Computed values

| Compound | Case | Functional | Remark | Domain wall energy density [mJ/m²] |
|---|---|---|---|---|
| 180° polarization domain wall on (11-20) in wurtzite-structure CuBr | armchair inversion domain boundary | r²SCAN+rVV10 | not checked against measurements; the functionals may have ended in unlike forms of the wall; a lower form on the path isn't counted | -19 |